| Crystal | Symmetry | Theory | Result |
|---|---|---|---|
| La2Rh2Sn | P4/mbm, No. 127 | r2SCAN | unscreened Drude plasma energy 3.47 eV; lowest principal unscreened plasma frequency 3.33 eV; energy of the lowest plasmon mode 12.72 eV; plasmonic quality factor −ε1/ε2 at 633 nm 0.18; solar absorptance αs (opaque) 42 %; light transmittance τv of a 10 nm layer 26 % |
| Cr2TiO5 | Cmcm, No. 63 | r²SCAN + spin-orbit coupling | MAE per unit volume 0.042 MJ/m³; E_MCA 0.012 meV per magnetic atom; spin contribution to the magnetization 0.79 T |
| YScSb2 | P4/mmm, No. 123 | r²SCAN+rVV10 | centre of gravity of the occupied Sb 5p states with respect to the Fermi energy -2.37 eV |
| Rb2Pt3NpS6 | Fmmm | r²SCAN+rVV10 | me* (DOS) 10 m_0; CB effective density of states at 300 K 7.9e+20 cm^-3; E(next same-spin CB) − E(lowest CB) 0.10 eV; mh* 4.6 m_0; mh* (DOS) 7.2 m_0; effective density of states for holes at T = 300 K 4.8e+20 cm^-3 |
| SrTe2O6 | P312, No. 149 | r2SCAN | nearest-neighbour bond length d(Te–O) 1.94 Å; nearest-neighbour bond length d(Sr–O) 2.57 Å |
| Y2RuRh | P4/mmm, No. 123 | r2SCAN | ρ × λ (worst axis) 12.4 ×10⁻¹⁶ Ω m² |
| Rb4NbO4 | I-4, No. 82 | r²SCAN+rVV10 | cell volume per atom 29 Å³/atom |
| K3NaOs2O9 | P63/mmc, No. 194 | r2SCAN | magnetization M 0.0 μB per atom |
| W6Fe7 μ phase | - | r2SCAN | N(EF) 0.90 per eV per atom |
| BaCaAg3 | Cmcm, No. 63 | r2SCAN | enthalpy of formation -0.3 eV/atom |
| Ba3(VO)2(PO4)4 | P-1 | r2SCAN | C11 125 GPa; C12 35.0 GPa; C13 33.8 GPa; C22 109 GPa; C23 40.7 GPa; C33 96.7 GPa |
| C5H8S2 | P21/c, No. 14 | r²SCAN+rVV10 | me* (DOS) 5.4 m_0; CB effective density of states at 300 K 3.2e+20 cm^-3; energy separation between the two lowest conduction bands 0.00 eV; mh* 7.1 m_0; mh* (DOS) 8.1 m_0; effective density of states for holes at T = 300 K 5.8e+20 cm^-3 |
| CsCuCl2 | R-3m, No. 166 | r2SCAN | bandgap (r2SCAN, SOC not included) 3.48 eV |
| CaYAuTe3 | Pnma, No. 62 | r²SCAN+rVV10 | average Bader volume per Ca atom 14.9 Å³; average Bader volume per Y atom 15.9 Å³; average Bader volume per Au atom 24.1 Å³; average Bader volume per Te atom 39.9 Å³ |
| Li8Ta2O9 | P-1, No. 2 | r2SCAN | C45 -2.5 GPa; C46 0.5 GPa; C56 1.0 GPa |
| Sr8PtAg2 | C2/m, No. 12 | r2SCAN | enthalpy of formation -0.3 eV/atom |
| LaTaRu2 | P4/mmm, No. 123 | r2SCAN | absorption cross section per particle volume (C_abs/V) for a small sphere immersed in water, 400 to 700 nm 11 μm²/μm³; absorption cross section per particle volume (C_abs/V) for a small sphere immersed in water, 700 to 1350 nm 4.0 μm²/μm³ |
| Bi2FePd3O8 | P-1 | r²SCAN+U | iron site moment 3.93 μ_B |
| Pd4Cu3Zn2 | P-3m1, No. 164 | r2SCAN | N(EF) 0.31 per eV per atom |
| ScCu2Si | Cmcm, No. 63 | r2SCAN | Sc 3d contribution to N(EF) in states per eV per Sc atom 0.63; Cu 3d contribution to N(EF) in states per eV per Cu atom 0.13; Si 3p contribution to N(EF) in states per eV per Si atom 0.42 |
| TiNb2Pt | P42/mmc, No. 131 | r2SCAN | average Bader volume per Ti atom 11.4 Å³; average Bader volume per Nb atom 15.6 Å³; average Bader volume per Pt atom 24.8 Å³ |
| K2LiCdBr5 | Cmc21, No. 36 | r²SCAN+rVV10 | enthalpy of formation -1.6 eV/atom |
| KBaPO4 | Pnma, No. 62 | r2SCAN | Vzz(K) 1.25 ×10²¹ V/m²; (Vxx − Vyy)/Vzz at the K site 0.70; size of the K NMR quadrupolar coupling CQ 1.83 MHz; highest K NQR frequency 0.987 MHz; Vzz(Ba) -7.07 ×10²¹ V/m²; (Vxx − Vyy)/Vzz at the Ba site 0.73 |
| K4NdAc3S8 | R-3m, No. 166 | r²SCAN+rVV10 | hole eff. mass (ab plane) 1.8 m_0; hole effective mass along the c axis 4.1 m_0 |
| CsTlCu2Se2 | Cmcm | r²SCAN+rVV10 | Vzz(Cs) 5.62 ×10²¹ V/m²; (Vxx − Vyy)/Vzz at the Cs site 0.83; size of the Cs NMR quadrupolar coupling CQ 0.466 MHz; highest Cs NQR frequency 0.093 MHz; Vzz(Tl) 8.62 ×10²¹ V/m²; (Vxx − Vyy)/Vzz at the Tl site 0.81 |
| Cs5SbO | Immm | r2SCAN | bandgap (r2SCAN, SOC not included) 0.74 eV |
| Ba5(AsO4)2(SO4)S | Pm | HSE06 | calculated band gap Eg 3.8 eV |
| PtRu2O6 | P-3m1, No. 164 | r2SCAN | nearest-neighbour bond length d(Ru–O) 1.95 Å; nearest-neighbour bond length d(Pt–O) 2.00 Å |
| BaPb2MnBr8 | P2/m, No. 10 | r²SCAN+U+rVV10 | occupation n_5p per Ba atom 6.0; normalized first moment of the occupied Ba 5p projected density of states about the VBM -11.76 eV; occupation n_6s per Pb atom 2.0; normalized first moment of the occupied Pb 6s projected density of states about the VBM -6.58 eV; occupation n_6p per Pb atom 1.3; occupation n_3d per Mn atom 5.2 |
| C14H15NO | Pc, No. 7 | r²SCAN+rVV10 | effective mass of electrons 1.80 m_0 |
| BaMgZn2In2 | P-3m1, No. 164 | r2SCAN | average Bader volume per Ba atom 30.3 Å³; average Bader volume per Mg atom 7.5 Å³; average Bader volume per Zn atom 24.6 Å³; average Bader volume per In atom 32.6 Å³ |
| KBaAsS4 | P21/m, No. 11 | r²SCAN+rVV10 | b-axis hole effective mass 0.35 m_0; mh* (2° from a) 8.0 m_0; valence-band hole effective mass at an angle of 2° to the reciprocal axis c* 26 m_0 |